Computed values

Task: estimate the HSE06 result for Cu2Ga2S2Se3Zn (space group Cm).
Answer: onset energy of strong light absorption (abs. coeff. 10/μm) 2.694 eV, spectral reflectance at 589 nm 24.08 %, n(589 nm) 2.916, extinction coefficient k at 589 nm 0.172, n(193 nm) 2.623 and extinction coefficient k at 193 nm 1.479

Q: What does optB88-vdW give for the (110) surface of MgTi2Nb (space group P4/mmm) (11.7 Å film)?
A: The calculated bandgap energy is 0.00 eV.

Task: estimate the RS-DDH result for Ge3Se8Sn (space group C2).
Answer: calculated bandgap energy 2.73 eV

Q: What does TPSSh give for B1 NY?
A: The calculated bandgap energy is 0.79 eV.
Experimentally, it has a band gap of 1.5 eV.

Q: What does SevenNet-0 (machine-learned potential) give for the (001) surface of Na4UO5 (space group I4/m) (4.6 Å film)?
A: The surface energy is 0.37 J/m^2.

Task: estimate the PBEsol result for Sb substituting for Nb (5-fold site) in Ba2Nb5O9 (space group P4/mmm) (1 in 10).
Answer: D(E) averaged from about 0.4 eV below to about 0.4 eV above EF 0.229 states/eV per atom

Q: What does r2SCAN give for aluminum-site zinc in Al2CuGaHf3Rh2 (space group Cm) (1 in 6) (remark: doubtful: the average over energy may be far from the value at the Fermi level itself, and can even change the other way)?
A: The D(E) averaged from about 0.4 eV below to about 0.4 eV above EF is 0.344 states/eV per atom.

Q: What does r2SCAN give for AuCaGaIn(010) surface (space group Cmc21) (15.8 Å film)?
A: The work function φ is 3.15 eV.

Task: estimate the HSE12s result for a neutral copper antisite on the aluminum site (next to 9 Al and 3 Cu) in Al2CuTi (space group P1) (36-atom cell).
Answer: D(E) averaged from about 0.4 eV below to about 0.4 eV above EF 0.539 states/eV per atom

Task: estimate the r2SCAN result for AlCl4F4Rb2Sc (space group I4/mmm).
Answer: compression modulus 51 GPa

Q: What does r2SCAN give for Ni2PdSc3 (space group P4/mmm)?
A: The unit cell dimension a is 3.184 Å, the cell length c is 9.669 Å, the density is 6.074 g cm⁻³, the ⟨dNN⟩ is 2.747 Å and the separation of the closest pair of atoms is 2.723 Å.

Task: estimate the r2SCAN result for AuHfNTi(001) surface (space group Cmcm) (6.4 Å film).
Answer: surface energy 1.87 J/m^2